Simulation summary

Within DFT-r2SCAN, the Pt-Ni-Sn compound Pt₂NiSn (P4/mmm, No. 123) is found to have a stiffness matrix element C13 of 166.7 GPa, a stiffness matrix element C33 of 303.7 GPa, a stiffness matrix element C44 of 78.57 GPa, a Hill-averaged Poisson ratio of 0.335, a longitudinal sound speed in the polycrystalline material of 4.509 km s⁻¹ and a speed of sound (shear waves, polycrystal) of 2.245 km s⁻¹.
the tantalum titanium oxide TaTi₃O₈ (R3̄, No. 148) was studied in DFT-r2SCAN, where its stiffness matrix element C13 equals 197.6 GPa, its stiffness matrix element C33 equals 335.5 GPa, its stiffness matrix element C44 equals 94.43 GPa, its largest local magnetic moment (spin contribution) equals 0.274 μ_B, its Hill-averaged Poisson ratio equals 0.346 and its longitudinal sound speed in the polycrystalline material equals 7.757 km s⁻¹.